crystal & symmetry & functional & result \\
\hline
GeOSe & I212121 & r2SCAN meta-GGA & Ge–O nearest-neighbor distance 1.78 angstrom; Ge–Se nearest-neighbor distance 2.34 angstrom \\
tetragonal Sr$_2$Mg$_3$GaSn$_4$ & P$\bar{4}$m2 & r2SCAN meta-GGA & plasma energy 4.34 eV; √⟨v_F²⟩ 10.0 ×10⁵ m/s; bulk resistivity × electron mean free path 29.4 ×10⁻¹⁶ Ω m²; plasma frequency along the direction where it is lowest 0.59 eV; ω$_p$,max 5.30 eV; ρλ product along the best axis 19.8 ×10⁻¹⁶ Ω m² \\